DFT results

- MgZnO2 (space group Pmc21), Pb on Mg's site, an ordered alloy: DD-RSH-CAM spectral width of the emission at T = 300 K (h⁺ capture, initial q = +1) 0.71 eV
- InAl3As4 (space group P-43m), Bi on Al's site, an ordered alloy: DD-RSH-CAM PL band width W(300 K) for electron capture by the +1 state 0.20 eV
- MgZnSe2 (space group P-4m2), Sc on Zn's site, an ordered alloy: HSE06 (remark: this method missed its lab check on levels) spectral width of the emission at T = 300 K (h⁺ capture, initial q = 0) 0.31 eV